First-principles data

formula & symmetry & functional & remark & result \\
\hline
N$_2$Se$_2$Sr$_5$ & #12 & r2SCAN+rVV10 & without LO-TO splitting & highest phonon wavenumber at q = 0 (without LO–TO splitting) 375 cm-1 \\
BCuSSe & #9 & r2SCAN & - & conduction band edge slope dE_c/dT at 300 K with fixed lattice parameters -0.19 meV/K; zero-point renormalization of the conduction band minimum at fixed lattice parameters -66 meV; fixed-lattice ΔE$_{CBM}$(300 K) -99 meV \\
BCuO$_2$ & #122 & r2SCAN & signs depend on the cell's orientation & piezoelectric matrix element d$_{14}$ (strain-charge form) -0.8 pC/N; piezoelectric matrix element d$_{36}$ (strain-charge form) -6.6 pC/N \\
CdP$_2$ (cadmium diphosphide) & #98 & r2SCAN & - & rms vibrational amplitude of cadmium along a single axis at T = 0 K 0.045 angstrom; rms vibrational amplitude of phosphorus along a single axis at T = 0 K 0.049 angstrom \\